Computed values

With DFT-r2SCAN, we obtain for Rb2PdP2 in Cmcm a length of lattice vector a of 6.601 Å, a unit cell dimension b of 14.53 Å, a unit-cell edge length c of 6.041 Å, a volumetric mass density of 3.891 g/cm3, a mean distance to the closest neighbouring atom of 2.733 Å and a mean separation ⟨d⟩ between phosphorus and its 3 closest neighbors of 2.330 Å.

With r2SCAN+rVV10, we obtain for Hf2SSe3 in P-1 a length of lattice vector a of 6.676 Å, a unit cell dimension b of 7.442 Å, a unit-cell edge length c of 7.444 Å, a volumetric mass density of 6.869 g/cm3 and a mean distance to the closest neighbouring atom of 2.601 Å.